{"formula": "tetragonal UPSe", "sg": "P4/nmm", "xc": "r²SCAN", "magnitude of the spin contribution to the uranium magnetic moment in the presence of SOC [μ_B]": 2.11, "spin contribution to the total magnetic moment with SOC [μB per formula unit]": 2.31}
{"formula": "orthorhombic ordered Rb₀.₅Li₀.₅NpSe₂", "sg": "Cmcm", "xc": "r²SCAN+rVV10", "magnitude of the spin contribution to the neptunium magnetic moment in the presence of SOC [μ_B]": 3.57}
{"formula": "Pu2Te4O11Cl2", "sg": "P-1", "xc": "r²SCAN+U", "magnitude of the spin contribution to the plutonium magnetic moment in the presence of SOC [μ_B]": 3.34}
{"formula": "monoclinic TlUF₅", "sg": "P2₁/c", "xc": "r²SCAN+U", "magnitude of the spin contribution to the uranium magnetic moment in the presence of SOC [μ_B]": 1.56, "spin contribution to the total magnetic moment with SOC [μB per formula unit]": 1.90}
{"formula": "tetragonal Hf₂FePdCu₂Al₂", "sg": "P4̄m2", "xc": "r²SCAN", "magnitude of the spin contribution to the iron magnetic moment in the presence of SOC [μ_B]": 1.93}
{"formula": "monoclinic Na₃PaNp₂N₆", "sg": "C2/m", "xc": "r²SCAN", "magnitude of the spin contribution to the neptunium magnetic moment in the presence of SOC [μ_B]": 1.61, "spin contribution to the total magnetic moment with SOC [μB per formula unit]": 3.70}
{"formula": "triclinic Ce₂AuP₂O", "sg": "P1̄", "xc": "r²SCAN", "magnitude of the spin contribution to the cerium magnetic moment in the presence of SOC [μ_B]": 0.89, "spin contribution to the total magnetic moment with SOC [μB per formula unit]": 1.98}
{"formula": "monoclinic Ca₃UTi₄O₁₂", "sg": "Pm", "xc": "r²SCAN+U", "magnitude of the spin contribution to the uranium magnetic moment in the presence of SOC [μ_B]": 2.05, "magnitude of the spin contribution to the titanium magnetic moment in the presence of SOC [μ_B]": 0.27, "spin contribution to the total magnetic moment with SOC [μB per formula unit]": 3.89}
{"formula": "rhombohedral KAmPo₂", "sg": "R3̄m", "xc": "r²SCAN+rVV10", "magnitude of the spin contribution to the americium magnetic moment in the presence of SOC [μ_B]": 6.16, "magnitude of the spin contribution to the polonium magnetic moment in the presence of SOC [μ_B]": 0.11}
{"formula": "tetragonal NiIrO₄", "sg": "I4₁md", "xc": "r²SCAN+U", "magnitude of the spin contribution to the nickel magnetic moment in the presence of SOC [μ_B]": 1.36, "magnitude of the spin contribution to the iridium magnetic moment in the presence of SOC [μ_B]": 0.14, "spin contribution to the total magnetic moment with SOC [μB per formula unit]": 1.04}
{"formula": "monoclinic Cs₅NpO₅", "sg": "C2/m", "xc": "r²SCAN+U", "magnitude of the spin contribution to the neptunium magnetic moment in the presence of SOC [μ_B]": 0.97}
{"formula": "rhombohedral BaOsF₆", "sg": "R3̄", "xc": "r²SCAN", "magnitude of the spin contribution to the osmium magnetic moment in the presence of SOC [μ_B]": 0.94, "spin contribution to the total magnetic moment with SOC [μB per formula unit]": 1.87}